ordered Mg<sub>0.5</sub>Cd<sub>0.5</sub>S [I-42d] by HSE06 -> calculated minimum vertical gap between the valence and conduction bands 3.23 eV, calculated band gap in the presence of spin-orbit coupling 3.21 eV
BiRhS [P2<sub>1</sub>3] by r²SCAN -> formation enthalpy -0.5 eV atom⁻¹
LaSb3Se6 [P21/m] by r2SCAN+rVV10 -> bulk modulus 31 GPa
Mg17OsS18 [P4/mmm] by r2SCAN+rVV10 -> shear modulus 59 GPa, Young's modulus (Y) 143 GPa
BaAgC<sub>8</sub> [P6mm] by r2SCAN+rVV10 -> calculated band gap E<sub>g</sub> 0.0 eV
Sr<sub>2</sub>BiTaO<sub>6</sub> (100) surface [P2<sub>1</sub>/c], against: Si by band alignment (HSE06, as a correction to r2SCAN+rVV10) (remark: about 0.6 eV more on a face of like energy) -> HSE06 conduction-band discontinuity ΔE<sub>C</sub> at the lowest-energy face with respect to silicon 3.03 eV
Hf<sub>3</sub>Ti<sub>3</sub>C<sub>2</sub>N<sub>3</sub> [P1] by r²SCAN -> atomic volume 12 Å^3/atom
FeVSi<sub>2</sub>O<sub>6</sub> [Pna2<sub>1</sub>] by r2SCAN+U -> calculated band gap E<sub>g</sub> 2.0 eV